Simulation summary

## bare (100)-oriented MgO surface, one impact of a neutral 50 eV Ar atom, incident along the normal, aimed at a point 0.1 Å from the middle of the widest gap between the top atoms, on a line that passes 1.40 Å from O at the top and 1.45 Å from Mg at the top, slab at 0 K, depths below the host's highest atom, negative above it
r2SCAN molecular dynamics results
remark: the total energy wasn't well conserved; one trajectory, not a mean
net potential-energy increase ΔEp after 22.9 fs: 20.10 eV
net potential-energy increase ΔEp after 30 fs: 16.06 eV
net potential-energy increase ΔEp after 109.2 fs: 33.07 eV
net potential-energy increase ΔEp after 213.6 fs: 28.14 eV
net potential-energy increase ΔEp after 360.5 fs: 21.94 eV
net potential-energy increase ΔEp after 486.5 fs: 19.98 eV

## Si(111) with one Si-H bond per outermost atom, of which 5.2 per nm² are converted to Si-I, recoil ejection of SiI from the surface, one run with SiI recoiling as a unit at an initial 29.17 eV along the outward normal, bound to the surface by 3 Si–Si bonds, its Si starting 2.45 Å below the uppermost atom, 1.15 nm² supercell at 0 K
r2SCAN molecular dynamics results
net potential-energy increase ΔEp after 64.91 fs: 7.52 eV
net potential-energy increase ΔEp after 74.87 fs: 8.31 eV
net potential-energy increase ΔEp after 124.79 fs: 9.16 eV

## monolayer WSe₂, one impact of a neutral 25 eV Xe atom, along the surface normal, aim point offset 0.1 Å from the uppermost W atom, line of flight 1.84 Å from a top-layer Se and 1.87 Å from a second top-layer Se, substrate at 0 K, depths positive below the host's highest atom, negative above
r2SCAN molecular dynamics results
remark: one trajectory, not a mean
net potential-energy increase ΔEp after 77.9 fs: 17.42 eV
net potential-energy increase ΔEp after 119.1 fs: 17.61 eV
net potential-energy increase ΔEp after 161.1 fs: 18.89 eV
net potential-energy increase ΔEp after 196.7 fs: 10.74 eV
net potential-energy increase ΔEp after 250.8 fs: 9.48 eV
net potential-energy increase ΔEp after 276.9 fs: 9.30 eV

## β-Si3N4(0001) with 6.0 NH2 and 6.0 NH per nm², after 4.0 exchanges per nm² of NH2 for Cl, one impact of a neutral 25 eV Ar atom, incident along the normal, on a line that passes 1.45 Å from Cl 0.3 Å above the top and 1.65 Å from H 0.8 Å below the top, slab at 0 K, depths below the host's highest atom, negative above it
r2SCAN molecular dynamics results
remark: one trajectory, not a mean
net potential-energy increase ΔEp after 1.2 fs: -0.01 eV
net potential-energy increase ΔEp after 7.1 fs: 0.08 eV
net potential-energy increase ΔEp after 13 fs: 0.78 eV
net potential-energy increase ΔEp after 19 fs: 3.47 eV
net potential-energy increase ΔEp after 26.7 fs: 5.69 eV
net potential-energy increase ΔEp after 33.9 fs: 4.94 eV

## Ta(100) without adsorbates, recoil ejection of Ta from the surface, 9.841 eV of kinetic energy imparted along the outward normal to the outermost Ta, bound to the surface by 9 Ta–Ta bonds, 0.87 nm² supercell at 0 K, one MD run
r2SCAN molecular dynamics results
net potential-energy increase ΔEp after 16.53 fs: 1.02 eV
net potential-energy increase ΔEp after 35.06 fs: 2.92 eV
net potential-energy increase ΔEp after 52.64 fs: 4.41 eV
net potential-energy increase ΔEp after 77.42 fs: 6.00 eV
net potential-energy increase ΔEp after 107.81 fs: 7.25 eV
net potential-energy increase ΔEp after 143.53 fs: 8.09 eV

## clean W(110) surface after addition of 3.5 Cl/nm², recoil ejection of WCl from the surface, single trajectory, E_recoil = 12.74 eV, whole-group kick of WCl (shared ligands counted) outward along the surface normal, 10 W-W + 2 Cl-W anchoring bonds, W depth 1.91 Å below the highest atom, 0.85 nm² cell at 0 K
r2SCAN molecular dynamics results
net potential-energy increase ΔEp after 159.84 fs: 9.85 eV
net potential-energy increase ΔEp after 208.24 fs: 10.67 eV
net potential-energy increase ΔEp after 261.83 fs: 10.57 eV

## bare Al(100), one impact of a neutral 25 eV Ar atom, incident along the normal, aimed at a point 0.1 Å from the highest Al atom, on a line that passes 0.10 Å from Al at the top and 1.90 Å from Al 2.1 Å below the top, slab at 0 K, depths below the host's highest atom, negative above it
r2SCAN molecular dynamics results
remark: one trajectory, not a mean
net potential-energy increase ΔEp after 63.2 fs: 7.57 eV
net potential-energy increase ΔEp after 105.3 fs: 13.05 eV
net potential-energy increase ΔEp after 147.7 fs: 11.30 eV
net potential-energy increase ΔEp after 190.6 fs: 8.06 eV
net potential-energy increase ΔEp after 245.1 fs: 6.82 eV
net potential-energy increase ΔEp after 268.5 fs: 5.65 eV

## fluorinated (1̄11) surface of monoclinic HfO₂ with 18.3 fluorine atoms per square nanometer, one impact of a neutral 50 eV Xe atom, polar angle 0°, aim 0.1 Å from highest Hf, trajectory clearing F at 1.8 Å above the top by 0.54 Å and Hf at the top by 0.10 Å, T_slab = 0 K, depth origin at the host's highest atom, positive downward
r2SCAN molecular dynamics results
remark: one trajectory, not a mean
net potential-energy increase ΔEp after 1.3 fs: -0.01 eV
net potential-energy increase ΔEp after 8.9 fs: 0.10 eV
net potential-energy increase ΔEp after 16.5 fs: 1.20 eV
net potential-energy increase ΔEp after 24.3 fs: 6.17 eV
net potential-energy increase ΔEp after 33.9 fs: 7.98 eV
net potential-energy increase ΔEp after 44.3 fs: 15.37 eV

## fluorinated Al₂O₃(11̄02) (α phase) with 8.2 terminal and 8.2 bridging F atoms/nm², recoil ejection of AlF from the surface, 15.79 eV recoil of AlF as a whole along the outward surface normal, with 3 Al-O and 2 Al-F bonds to the surface and Al 1.57 Å below the highest atom, 1.22 nm² cell, 0 K, single trajectory
r2SCAN molecular dynamics results
net potential-energy increase ΔEp after 6.67 fs: 1.04 eV
net potential-energy increase ΔEp after 13.58 fs: 2.78 eV
net potential-energy increase ΔEp after 21.04 fs: 4.56 eV
net potential-energy increase ΔEp after 28.03 fs: 6.18 eV
net potential-energy increase ΔEp after 37.32 fs: 7.69 eV
net potential-energy increase ΔEp after 47.78 fs: 8.85 eV

## H-terminated Si₀.₅Ge₀.₅(100)-(2×1), one H per dimer atom, with added O at 3.3 nm⁻², recoil ejection of SiH from the surface, 15.58 eV recoil of SiH as a whole along the outward surface normal, with 1 Si-Ge and 2 Si-O bonds to the surface and Si 1.36 Å below the highest atom, 1.22 nm² cell, 0 K, single trajectory
r2SCAN molecular dynamics results
net potential-energy increase ΔEp after 66.25 fs: 10.89 eV
net potential-energy increase ΔEp after 86.55 fs: 11.83 eV

## isolated h-BN monolayer, one impact of a neutral 5 eV Cl atom, at normal incidence onto a 0 K slab, trajectory passing 0.71 Å from B and 0.73 Å from N, both at the top, depths measured from the host's highest atom, positive downward, negative above
r2SCAN molecular dynamics results
remark: one trajectory, not a mean
net potential-energy increase ΔEp after 1.3 fs: -0.27 eV
net potential-energy increase ΔEp after 13 fs: -0.40 eV
net potential-energy increase ΔEp after 24.7 fs: -0.08 eV
net potential-energy increase ΔEp after 40.2 fs: 2.70 eV
net potential-energy increase ΔEp after 82.1 fs: 1.72 eV
net potential-energy increase ΔEp after 124 fs: 2.13 eV

## clean Mo(110) surface after addition of 4.8 Cl/nm², recoil ejection of Mo from the surface, kick along the outward normal to Mo, 10 Mo-Mo and 2 Mo-Cl bonds to the surface, 1.82 Å below the highest atom, 0.84 nm² cell at 0 K, one trajectory at 9.989 eV recoil
r2SCAN molecular dynamics results
net potential-energy increase ΔEp after 13.31 fs: 1.52 eV
net potential-energy increase ΔEp after 25.01 fs: 3.31 eV
net potential-energy increase ΔEp after 42.11 fs: 3.59 eV
net potential-energy increase ΔEp after 62.17 fs: 5.06 eV
net potential-energy increase ΔEp after 85.78 fs: 6.83 eV
net potential-energy increase ΔEp after 112.5 fs: 7.71 eV

## Co(0001) without adsorbates, recoil ejection of Co from the surface, θ = 25° from the outward normal, φ random over open azimuths, highest atom Co with 9 Co-Co surface bonds, ER = 7.9 eV, 0.63 nm² cell, T = 0 K, one trajectory
r2SCAN molecular dynamics results
net potential-energy increase ΔEp after 104.24 fs: 5.31 eV
net potential-energy increase ΔEp after 131.43 fs: 5.78 eV
net potential-energy increase ΔEp after 169.38 fs: 6.08 eV

## fluorinated monoclinic-ZrO₂(001) slab with 7.5 bridging F atoms/nm², recoil ejection of ZrF from the surface, one trajectory at a recoil energy of 12.28 eV, collective outward-normal kick to ZrF including bridging ligands, 4 Zr-O, 1 Zr-F and 1 F-Zr surface bonds, Zr 1.14 Å below the highest atom, 1.07 nm² cell, 0 K
r2SCAN molecular dynamics results
remark: may be off, as the trajectory didn't conserve energy well
net potential-energy increase ΔEp after 149.72 fs: 8.42 eV
net potential-energy increase ΔEp after 212.71 fs: 8.99 eV

## 1L MoS₂ with 1.4 F_S substitutions per nm², recoil ejection of Mo from the surface, kick along the outward normal to Mo, 5 Mo-S and 1 Mo-F bonds to the surface, 1.58 Å below the highest atom, 1.40 nm² cell at 0 K, one trajectory at 17.59 eV recoil
r2SCAN molecular dynamics results
net potential-energy increase ΔEp after 9.12 fs: 3.29 eV
net potential-energy increase ΔEp after 20.53 fs: 6.04 eV
net potential-energy increase ΔEp after 34.86 fs: 6.77 eV
net potential-energy increase ΔEp after 47.66 fs: 9.28 eV
net potential-energy increase ΔEp after 63.47 fs: 10.47 eV
net potential-energy increase ΔEp after 77.3 fs: 10.18 eV

## bare (101̄0)-oriented GaN surface, recoil ejection of N from the surface, T = 0 K, cell area A = 0.99 nm², E_recoil = 9.16 eV, outward and ⊥ surface, N bound to 4 substrate Ga atoms, height −0.91 Å relative to the topmost atom, single trajectory
r2SCAN molecular dynamics results
net potential-energy increase ΔEp after 55.15 fs: 7.61 eV
net potential-energy increase ΔEp after 74.76 fs: 8.01 eV
net potential-energy increase ΔEp after 97.22 fs: 8.40 eV